amorphous InGaZnO<sub>4</sub> cooled from the melt at 3 K/ps, O atom (bonded to 2 In and 2 Zn at 2.03 to 2.39 Å), sample 8, generated by quenching, no defect introduced by HSE06 on r2SCAN geometries (remark: such values missed their lab check; a learned potential made the glass) => quadrupole coupling C_Q of ¹⁷O 2.38 MHz